Computed values

According to r2SCAN, the (101) surface of HfZr2N4 (space group Pnma) has a surface energy of 1.4 J/m2.
According to r2SCAN, a (111)-oriented C15 Ni₂Zr surface (NM calculation) has a surface energy of 2.1 J/m2.